Computed values

Q: What does r²SCAN+SOC give for Zr3TiNb2Sb2 (I4mm)?
A: The density of states within about 0.4 eV of the Fermi energy is 0.676 states/eV per atom and the E_mix (ref. Ti2NbSb and Zr2NbSb, both P4/mmm) is 23.85 meV atom⁻¹.

Q: What does DFT (r2SCAN) give for Cl on the O site (ClO) in Sr2TiCrO6 (Fm-3m) (site fraction 1/24)?
A: The density of states within about 0.4 eV of the Fermi energy is 0.133 states/eV per atom, the spin polarisation near the Fermi level is 99.92 %, the total spin moment ms of the cell is 9 μ_B and the max. atomic spin moment ms is 2.179 μ_B.